compound, space group, case, method, remark, γ_surf [J/m2]
(111) HfVSi surface, "P4/nmm, no. 129", -, r²SCAN, -, 2.4
(110) In2AlN3 surface, "Cmc2_1, no. 36", -, r²SCAN, -, 1.8
CsK2Ag3As2, R-3m, (0001) surface, r2SCAN+rVV10, may be polar, 0.5
(110) bismuth tetroxide surface, "C2/c, no. 15", -, r²SCAN, -, 0.7